Calculated properties

r²SCAN predicts that terbium thulium magnesium sulfide (TbTmMgS$_{4}$) (Imma) has an enthalpy of formation of -2.19 eV per atom. r²SCAN predicts that YTiSn (P4/nmm) has a principal component of the electric field gradient at the tin site of 1.65 ×10²¹ V/m² and a η$_{Q}$(Sn) of 0.00. r²SCAN gives PdGaSn3 (C2/m) a number of 5s electrons per tin atom in filled states of 1.6, a band center ε_5s − E$_{F}$ of occupied Sn states of -6.84 eV, a number of 5p electrons per tin atom in filled states of 2.3 and a band center ε_5p − E$_{F}$ of occupied Sn states of -3.41 eV. r²SCAN predicts that W$_{3}$Ir$_{5}$ intermetallic (Cmmm) has a σ$_{abs}$/V for a small spherical nanoparticle in water at λ = 400–700 nm of 8.5 μm²/μm³ and a σ$_{abs}$/V for a small spherical nanoparticle in water at λ = 700–1350 nm of 2.8 μm²/μm³. r²SCAN predicts that Ag2F3 (C2/c) has a mean Ag Bader volume of 17.2 Å³ and a mean F Bader volume of 12.9 Å³. r2SCAN+rVV10 gives AgTeSe$_{2}$ (Pmn2$_{1}$) an enthalpy of formation of -0.01 eV per atom. r2SCAN+rVV10 predicts that KRhTe2 (R-3m) has a m$_{e}$* in the ab plane of 0.24 m₀ and a m$_{e}$* along c of 0.43 m₀. r²SCAN predicts that Sc$_{3}$Ru$_{3}$GeAs$_{2}$ (P-62m) has a number of 4p electrons per germanium atom in filled states of 2.8, a band center ε_4p − E$_{F}$ of occupied Ge states of -4.09 eV, a number of 4s electrons per arsenic atom in filled states of 1.5, a band center ε_4s − E$_{F}$ of occupied As states of -11.96 eV, a number of 4p electrons per arsenic atom in filled states of 3.9 and a band center ε_4p − E$_{F}$ of occupied As states of -4.05 eV. r²SCAN gives Mn$_{3}$Si$_{2}$Se$_{6}$ (P-31c) a hole effective mass in the ab plane of 1.2 m₀ and a hole effective mass along c of 1.3 m₀. r2SCAN+rVV10 gives barium uranium titanium sulfide (Ba$_{2}$UTiS$_{6}$) (C2/m) a 5d-projected local density of states at the Fermi level per eV per barium atom of 0.039, a 6d-projected local density of states at the Fermi level per eV per uranium atom of 0.20, a 5f-projected local density of states at the Fermi level per eV per uranium atom of 1.23, a 3d-projected local density of states at the Fermi level per eV per titanium atom of 1.65 and a 3p-projected local density of states at the Fermi level per eV per sulfur atom of 0.037. r²SCAN gives rubidium copper oxide (Rb$_{3}$Cu$_{5}$O$_{4}$) (P2$_{1}$/c) a m*$_{DOS}$ (electrons) of 1.7 m₀, a N$_{C}$ (300 K) of 5.4e+19 cm⁻³, a ΔE to next CB of 0.00 eV, an effective mass (holes) of 7.2 m₀, a hole DOS mass m$_{dh}$ of 8.0 m₀ and an effective density of states in the valence band at 300 K of 5.6e+20 cm⁻³. r2SCAN shifted to the HSE06 gap gives K$_{3}$Nb$_{3}$O$_{6}$(BO$_{3}$)$_{2}$ (P-62m) a long-wavelength refractive index of 2.01, a high-frequency relative permittivity of 4.05, an index of refraction n for 589 nm light of 2.08, a double refraction at long wavelengths of 0.050, a Δn at 589 nm of 0.061 and a V-number of 20. r²SCAN gives YScCuAg intermetallic (P4mm) a lightness (L*) of 73, a redness (a*) of -2, a CIE b* of 13 and a C*$_{ab}$ of 13. r2SCAN+U+rVV10 predicts that nickel manganese oxide (NiMn$_{2}$O$_{6}$) (C2/m) has an enthalpy of formation of -1.39 eV per atom. r2SCAN+U predicts that La$_{3}$Mn$_{2}$Sb$_{3}$O$_{14}$ (R-3m) has a B/G of 1.97, a longitudinal speed of sound of 6.58 km/s, a transverse sound velocity of 3.62 km/s, a Debye-averaged speed of sound of 4.03 km/s, a Debye temperature (Θ$_{D}$) of 506 K and a lower limit of lattice thermal conductivity of 1.4 W/(m K). r²SCAN predicts that zirconium palladium antimonide (Zr$_{3}$Pd$_{3}$Sb$_{4}$) (I-43d) has a mean Bader effective charge Q$_{B}$ of Zr of 1.67 e, a mean Bader effective charge Q$_{B}$ of Pd of -1.12 e and a mean Bader effective charge Q$_{B}$ of Sb of -0.41 e.